First-principles data

| formula | case | theory | remark | ¹⁷O C_Q [MHz] |
|---|---|---|---|---|
| amorphous InGaZnO4 | O atom (bonded to 2 In and 1 Ga at 1.89 to 2.10 Å), defect-free, quenched sample 3 | HSE06 on r2SCAN geometries | such values missed their lab check; a learned potential made the glass | 5.97 |